DFT results

triclinic HfZrO4(001) [baddeleyite (001)] grown on cubic ZnS(100) was studied in r2SCAN+rVV10 with HSE06 band edges, where its valence band discontinuity ΔEv (positive if higher in HfZrO4) equals -2.21 eV and its conduction band discontinuity ΔEc (positive if higher in HfZrO4) equals -0.246 eV.
Fm-3m KBr(110) on Fd-3m Ge(110), fit 2 was studied in r2SCAN+rVV10, where its work per unit area to separate the interface into two free surfaces equals 0.268 J/m2, its shortest nearest-neighbour distance across the interface equals 2.67 Å and its interface dipole equals -1.96 eV.
orthorhombic NbB(010)/hexagonal Ti(10-10) was studied in r2SCAN+rVV10, where its work per unit area to separate the interface into two free surfaces equals 4.67 J/m2, its shortest nearest-neighbour distance across the interface equals 2.47 Å and its work function of NbB minus that of Ti equals 0.253 eV.
P63/mmc Lu(10-10) on Fd-3m Si(100) was studied in r2SCAN+rVV10 with HSE06 band edges (remark: this method failed a lab check: a barrier's change between two metals on one substrate), where its Schottky barrier height for electrons equals 0.436 eV and its Schottky barrier height for holes equals 0.680 eV.
Within r2SCAN+rVV10, β-Ta2N(10-10)/orthorhombic BaBr2(001) is found to have a shortest nearest-neighbour distance across the interface of 2.72 Å and an interface dipole of 1.62 eV.
Within r2SCAN+rVV10, half-Heusler YNiSb(100)/tetragonal Ca4Sb2O(001) is found to have a work per unit area to separate the interface into two free surfaces of 1.60 J/m2, a shortest nearest-neighbour distance across the interface of 2.88 Å and an interface dipole of 0.995 eV.
In0.6875Ga0.3125As/InAs0.5Sb0.5 on GaSb(001) was studied in HSE06 with spin–orbit coupling, where its conduction band discontinuity ΔEc (positive if higher in InAs0.5Sb0.5) equals 0.282 eV, its valence band discontinuity ΔEv (positive if higher in In0.6875Ga0.3125As) equals -0.371 eV, its calculated bandgap of In0.6875Ga0.3125As equals 0.163 eV and its calculated bandgap of InAs0.5Sb0.5 equals 0.0744 eV.
Within r2SCAN with HSE06 band edges, the TiGe2/BAs(110) metal-semiconductor junction (remark: this method failed a lab check: a barrier's change between two contacts on one III–V crystal; this method failed a lab check: a barrier's change between two nitrides or other such compounds on Si or Ge) is found to have a Schottky barrier height for electrons of 1.25 eV and a Schottky barrier height for holes of 0.509 eV.
Within r2SCAN+rVV10, TiAl(101) on orthorhombic perovskite-structured LaScO3(100) (remark: this method failed a lab check: a work of adhesion's change between two substrates) is found to have a reversible work per unit area to separate the interface into two free surfaces of 1.74 J/m2, a work of adhesion Wad (at most 2γ_metal) of 1.74 J/m2 and a Young's contact angle of 98.6 degrees.
marcasite-type CuSe2(010)/tetragonal RbAgO(101) was studied in r2SCAN+rVV10 (remark: this method failed a lab check: work of separation), where its work per unit area to separate the interface into two free surfaces equals 0.378 J/m2.
fcc Ag(111)/rhombohedral Bi2Te2Se(0001), coincidence cell 2 was studied in r2SCAN+rVV10 (remark: this method failed a lab check: work of separation), where its work per unit area to separate the interface into two free surfaces equals 0.742 J/m2.
tetragonal AgAlS2(101) grown on tetragonal La2O2Te(103), coincidence cell 2 was studied in r2SCAN+rVV10 with HSE06 band edges, where its valence band discontinuity ΔEv (positive if higher in AgAlS2) equals -1.38 eV and its conduction band discontinuity ΔEc (positive if higher in AgAlS2) equals -0.810 eV.
Ta(110) on TiO2(101) (anatase type) was studied in r2SCAN+rVV10 (remark: this method failed a lab check: a work of adhesion's change between two substrates), where its reversible work per unit area to separate the interface into two free surfaces equals 2.22 J/m2, its work of adhesion Wad (at most 2γ_metal) equals 2.22 J/m2 and its Young's contact angle equals 103 degrees.
cubic TiN(100) on chalcopyrite AgAlTe2(110) was studied in r2SCAN+rVV10 with HSE06 band edges (remark: this method failed a lab check: a barrier's change between two metals on one substrate), where its Schottky barrier height for electrons equals 1.10 eV and its Schottky barrier height for holes equals 0.864 eV.
Within r2SCAN+rVV10 with HSE06 band edges, F-43m GaAs(110) on F-43m AlP(110) is found to have a valence band discontinuity ΔEv (positive if higher in GaAs) of 1.20 eV and a conduction band discontinuity ΔEc (positive if higher in GaAs) of 0.244 eV.
Within r2SCAN+rVV10 with HSE06 band edges, fcc Ag(100) on trigonal BaMg2Sb2(10-11), coincidence cell 3 (remark: this method failed a lab check: a barrier's change between two metals on one substrate) is found to have a Schottky barrier height for electrons of 0.402 eV and a Schottky barrier height for holes of 0.764 eV.
In0.4375Ga0.5625P/Al0.25Ga0.75As on GaAs(001) was studied in HSE06 with spin–orbit coupling, where its conduction band discontinuity ΔEc (positive if higher in Al0.25Ga0.75As) equals -0.00449 eV, its valence band discontinuity ΔEv (positive if higher in In0.4375Ga0.5625P) equals -0.327 eV, its calculated bandgap of In0.4375Ga0.5625P equals 1.95 eV and its calculated bandgap of Al0.25Ga0.75As equals 1.62 eV.
Within r2SCAN+rVV10, tetragonal Bi2OS2(001)/cubic Si(100), coincidence cell 3 is found to have a shortest nearest-neighbour distance across the interface of 2.16 Å and an interface dipole of -0.619 eV.
Fm-3m CaO(100) on R-3m YOF(0001) was studied in r2SCAN+rVV10, where its work per unit area to separate the interface into two free surfaces equals 0.635 J/m2, its shortest nearest-neighbour distance across the interface equals 2.31 Å and its interface dipole equals -0.813 eV.
bcc Na(110)/hexagonal Nb3S4(10-10) was studied in r2SCAN+rVV10, where its work per unit area to separate the interface into two free surfaces equals 1.21 J/m2, its shortest nearest-neighbour distance across the interface equals 2.70 Å and its work function of Na minus that of Nb3S4 equals -2.19 eV.
Within r2SCAN+rVV10, hexagonal C(0001)/rhombohedral CaUO4(01-12) (remark: this method failed a lab check: work of separation) is found to have a work per unit area to separate the interface into two free surfaces of 0.338 J/m2.
Within r2SCAN+rVV10, C2/m BaBiO3(111) on Cmcm NaAlF4(010) is found to have a work per unit area to separate the interface into two free surfaces of 0.619 J/m2, a shortest nearest-neighbour distance across the interface of 2.23 Å and an interface dipole of 0.712 eV.
In0.125Ga0.875As/In0.0625Al0.9375As0.75Sb0.25 on GaAs(001) was studied in HSE06 with spin–orbit coupling, where its conduction band discontinuity ΔEc (positive if higher in In0.0625Al0.9375As0.75Sb0.25) equals 0.214 eV, its valence band discontinuity ΔEv (positive if higher in In0.125Ga0.875As) equals 0.0726 eV, its calculated bandgap of In0.125Ga0.875As equals 1.09 eV and its calculated bandgap of In0.0625Al0.9375As0.75Sb0.25 equals 1.38 eV.
Ga2GeO5 (Pnnm) was studied in r2SCAN meta-GGA, where its elastic shear modulus equals 63 GPa and its modulus of elasticity in tension equals 163 GPa.